Calculated properties

Calculations on ordered Ta₀.₈Nb₀.₂W in Cmmm, no. 65 with r²SCAN yield a formation energy from the elements of -0.08 eV per atom. Calculations on Ni substituting for Pd in Ba8Pd3Cu in R-3m (1 in 6) with PET-OMat-S (machine-learned potential) yield an energy of substitution of 1.40 eV. Calculations on the (010) ordered In₀.₂₅Ga₀.₇₅P₀.₅As₀.₅ surface in Cm, no. 8 (6.0 Å film) with HSE06@PBE yield an IP of 5.57 eV. With MACE-MPA-0 (machine-learned potential), we obtain for the (110) surface of TaPt in P4/nmm (11.8 Å film) a surface energy per unit area of 1.81 J/m². With PET-MAD-S 1.6+D3(BJ) (machine-learned potential), we obtain for HfCl₂Br₂ in P2/c, no. 13 a volume per atom of 30.1 Å3/atom. With HSE06, we obtain for a neutral tin vacancy (V_Sn) in YRh₂Sn in P6₃/mmc, no. 194 (32-atom cell, from the pure elements) (remark: doubtful: it includes the strain energy of another functional's geometry) an E_f of 3.77 eV. Calculations on molybdenum-site silver (Ag_Mo) in TaWMoP₃ in P-6m2, no. 187 (1 in 6) with r²SCAN yield a N(E) within ~0.4 eV of EF of 0.392 states/eV per atom. With r²SCAN, we obtain for sulfur-site tellurium (Te_S) (site 3 of 4) in In₅S₇ in C2/m, no. 12 (1 in 21) a N(E) within ~0.4 eV of EF of 0.153 states/eV per atom. With HSE06, we obtain for the (11-20) Eu₂O₂S surface in P-3m1, no. 164 (7.7 Å film) (remark: doubtful: differences from other cells or methods may come from unequal k-meshes, smearings or other settings) a largest atomic spin magnetic moment of 5.964 μ_B. Calculations on the (10-10) Sc₃Ga₄Ge₂ surface in P-62m, no. 189 (17.8 Å film) with LDA yield a N(E) within ~0.2 eV of EF of 0.559 states/eV per atom. Calculations on In₂Ga₃AlAs₆ in Pmm2, no. 25 with r²SCAN yield a cell length a of 4.106 Å, a cell parameter along the b axis of 12.33 Å and a c of 5.825 Å. Calculations on a neutral scandium vacancy (V_Sc) in MgSc₂ZrO in P4/mmm, no. 123 (40-atom cell) with HSE06 yield a N(E) within ~0.4 eV of EF of 0.483 states/eV per atom. Calculations on the (11-20) Zr₂B surface in R3m, no. 160 (6.3 Å film) with GGA-PBEsol (remark: doubtful: the cells may differ in a second way, such as a distortion that only some of them made, so their differences needn't come from the stated change) yield a N(E) within ~0.2 eV of EF of 0.992 states/eV per atom. With HSE06, we obtain for the (110) surface of CdSnSb2 in I-42d (9.2 Å film) an E_vac − E_CBM of 4.21 eV. With PET-OMat-S+D3(BJ) (machine-learned potential), we obtain for IrAsTe in Pmn21 (remark: without LO-TO splitting) a maximum zone-center phonon frequency (no LO-TO splitting) of 272 cm^-1. Calculations on the (100) YZnSbO surface in P4/nmm, no. 129 (4.0 Å film) with BEEF-vdW yield an E_vac − E_CBM of 3.25 eV. Calculations on In3P2As in Cc with r²SCAN yield a conduction-band effective mass of 0.05 m₀. With HSE06, we obtain for tantalum-site antimony (Sb_Ta) (site 4 of 4) in a sheet of Ta₄WSe₁₀ (1 in 8) a work function Φ of 5.48 eV. With r2SCAN+SOC, we obtain for the (11-20) surface of BaSr2Cu in R-3m (6.5 Å film) (remark: doubtful: it includes the strain energy of another functional's geometry) a surface energy per unit area of 0.47 J/m². Calculations on Mo₂Si₃C₅ in Imm2, no. 44 with PET-MAD-S 1.6 (machine-learned potential) yield a bulk modulus B0 of 197 GPa. Calculations on PtIn5 in P21/m with PET-OMat-S (machine-learned potential) yield a bulk modulus B0 of 44 GPa. With PBEsol+DMFT, we obtain for ZrFe₄Si₂ in P4₂/mnm, no. 136 a largest long-lived d-shell local moment in the paramagnetic state of 0.585 μ_B, a largest instantaneous d-electron local moment of 1.832 μ_B and a quasiparticle mass enhancement 1/Z of 1.769. Calculations on the (11-20) RhAl₃ surface in P6₃/mmc, no. 194 (10.6 Å film) with GGA-PBEsol yield a N(E) within ~0.2 eV of EF of 0.303 states/eV per atom. With MS1, we obtain for the (0001) β-U₂N₃ surface (11.3 Å film) (remark: doubtful: it includes the strain energy of another functional's geometry) a surface energy per unit area of 1.09 J/m². Calculations on nickel-site cobalt (Co_Ni) in Zr₂NiGe₂ in C2/m, no. 12 (1 in 6) with vdW-DF-C09 (remark: doubtful: it includes the strain energy of another functional's geometry) yield an energy of substitution of 0.17 eV. With HSE06, we obtain for ordered InP₀.₅Sb₀.₅ in C2, no. 5 a minimum distance between any two atoms of 2.567 Å. With GGA-PBEsol, we obtain for Sr₂PdAl in R3m, no. 160 a N(E) within ~0.4 eV of EF of 0.863 states/eV per atom. Calculations on GaAs in P4₂/mnm, no. 136 with GGA-PBEsol yield a formation energy from the elements of -0.23 eV per atom. Measurements on GaAs (F-43m) find a formation enthalpy of -17 kcal/mol, or -0.369 eV/atom (298 K). With r²SCAN, we obtain for the (100) surface of Sn2HgS3 in I4/mmm (3.9 Å film) an E_vac − E_CBM of 4.01 eV. With GGA-PBEsol, we obtain for a neutral carbon interstitial defect (Cᵢ) in Y₆GaAs₂Se₃ in C2/m, no. 12 (36-atom cell) (remark: doubtful: it relaxed to a cell whose proportions differ from the given one's by over 8%) a N(E) within ~0.4 eV of EF of 0.304 states/eV per atom. Calculations on Ge4Si5C3 in P3m1 with HSE12s yield a N(E) within ~0.4 eV of EF of 0.118 states/eV per atom. Calculations on Y₂TaPt₄Ge₃ in C222, no. 21 with vdW-DF-cx yield a N(E) within ~0.4 eV of EF of 0.576 states/eV per atom.